GGA-PBEsol gives Ca-Si co-doped wurtzite AlN with 16.7% Ca and 16.7% Si on the cation sites ((0001) film at +1% biaxial strain, one quasi-random Al32Ca8Si8N48 cell) (remark: the same calculation in r2SCAN+rVV10 missed its lab check) an electromechanical coupling coefficient k_t² of 6.9 %.
DD-RSH-CAM predicts that the point defect Co_C in 4H-silicon carbide (on the 2a site with 4 Si neighbours at a mean 1.89 Å) (remark: less sure for a partly filled d or f shell; this method missed its lab check) has a triple donor level (2+/3+) above Ev of 0.66 eV, a triple donor level (2+/3+) below Ec of 2.68 eV, a double donor level (+/2+) above Ev of 1.55 eV and a double donor level (+/2+) below Ec of 1.79 eV.
ωB97X-D3(BJ) gives gaseous SbClBr2 (name: dibromochloroantimony) a harmonic vibrational frequency of mode 1 of 6 (ascending order) of 85 cm⁻¹, a harmonic vibrational frequency of mode 2 of 6 (ascending order) of 105 cm⁻¹, a harmonic vibrational frequency of mode 3 of 6 (ascending order) of 126 cm⁻¹, a harmonic vibrational frequency of mode 4 of 6 (ascending order) of 271 cm⁻¹, a harmonic vibrational frequency of mode 5 of 6 (ascending order) of 277 cm⁻¹ and a harmonic vibrational frequency of mode 6 of 6 (ascending order) of 385 cm⁻¹.
r2SCAN+rVV10 predicts that GeCl4 adsorbed on fluorinated monoclinic HfO2(-111), with 18.3 F per nm² (coverage 0.76 per nm², intact) (remark: the surface is metastable, as it has a lower form) has a Bader net charge on the adsorbed molecule or its fragments of 0.04 e and a ΔE_vac on adsorption of -0.14 eV.
GGA-PBEsol predicts that a 6-atom Cu cluster on α-cristobalite SiO2(101) with 2.4 OSiMe3 and 2.4 OH per nm² (lowest form found, unreacted with the surface) (remark: the same calculation in r2SCAN+rVV10 missed its lab check; may include a change of the surface itself; an atom lies within the surface) has an energy per metal atom referenced to the bulk phase of the metal of 1.67 eV, a binding energy per atom relative to free atoms (positive = bound) of 2.41 eV, a fragmentation energy, N → 4 + 2 atoms, both fragments adsorbed of 1.69 eV and a fragmentation energy, N → 3 + 3 atoms, both fragments adsorbed of 3.10 eV.
rev-vdW-DF2 gives Rh(111) with adsorbed CH₃NC(CH₃)NC a minimum adsorbate–surface C–Rh distance of 2.01 angstrom, a minimum adsorbate–surface N–Rh distance of 2.06 angstrom, a largest C-N bond length inside the adsorbate of 1.46 angstrom and an adsorbate C–C bond length of 1.51 angstrom.
RPBE//rev-vdW-DF2 predicts that the surface reaction MoO₂Cl₂_ad → MoO₂Cl_ad + Cl_ad on Si-terminated MoSi₂(112) (tetragonal phase) in the presence of 7.3 coadsorbed O per nm² (1.24 nm² cell) (remark: the layer has a lower arrangement that the search missed; the surface itself rearranges; may include a further rebuilding of the surface; the clean surface's value is doubtful) has a transition-state energy relative to that on the clean surface, both referenced to the gas phase of -0.12 eV.
PBEsol (partly with r2SCAN force constants) + T-matrix and Boltzmann transport gives the point defect Ta_In in cubic indium oxide (C2-symmetric In site, charge +2, no free-carrier scattering, 1e20 defects/cm³) (remark: the same calculation in r2SCAN missed its lab check on dopants that give free carriers; the defect's scattering is probably a little low) a defect contribution to the mean phonon scattering rate at 0.5 THz of 0.027 ns⁻¹, a defect contribution to the mean phonon scattering rate at 1 THz of 0.45 ns⁻¹, a defect contribution to the mean phonon scattering rate at 1.5 THz of 2.5 ns⁻¹, a defect contribution to the mean phonon scattering rate at 2 THz of 11 ns⁻¹, a defect contribution to the mean phonon scattering rate at 3 THz of 60 ns⁻¹ and a defect contribution to the mean phonon scattering rate at 4 THz of 62 ns⁻¹.
r2SCAN + defect scattering theory gives the point defect Ca_Cu in copper in Fm3̄m a dρ_0/dc (c → 0) of 4.62 μΩ cm per at.%.
scalar-relativistic LDA gives the isolated neutral H–Mn diatomic system (lowest electronic state found, relative to the separate atoms) (remark: not checked against measurements) an interatomic potential energy U(r) at r = 0.25 Å of 391.4 eV, an interatomic potential energy U(r) at r = 0.3 Å of 260.4 eV, an interatomic potential energy U(r) at r = 0.35 Å of 177.5 eV, an interatomic potential energy U(r) at r = 0.4 Å of 123.7 eV, an interatomic potential energy U(r) at r = 0.45 Å of 87.97 eV and an interatomic potential energy U(r) at r = 0.5 Å of 63.68 eV.
transition-state theory with Eckart tunneling on r2SCAN-D4//ωB97X-D3(BJ) gives gas-phase ligand exchange between WCl₆ and Al(CH₃)₃ to form W(CH₃)Cl₅ and Al(CH₃)₂Cl (remark: not checked against measurements) a log10 k_HPL at 100 °C (k in cm³/molecule/s) of -25.1, a log10 k_HPL at 200 °C (k in cm³/molecule/s) of -23.0, a log10 k_HPL at 300 °C (k in cm³/molecule/s) of -21.5 and a log10 k_HPL at 400 °C (k in cm³/molecule/s) of -20.4.
PBEsol + Boltzmann transport with a constant mean free path gives Ir₅Sn₇ in I4mm (r2SCAN structure) (remark: not checked against measurements) a transverse orbital magnetoresistance Δρ/ρ at Bλ = 100 T nm (averaged over three axes) of 2.1 %, a transverse orbital magnetoresistance Δρ/ρ at Bλ = 1000 T nm (averaged over three axes) of 37 %, an orbital Δρ/ρ (B ∥ I, three-axis average, Bℓ = 100 T nm) of 1.1 % and an orbital Δρ/ρ (B ∥ I, three-axis average, Bℓ = 1000 T nm) of 21 %.